According to derived from the RPA on formation and cohesion (on r2SCAN's orbitals), Sr<sub>2</sub>LaTaO<sub>6</sub> [P2<sub>1</sub>/c] has a formation energy per O atom by the RPA of -5.56 eV.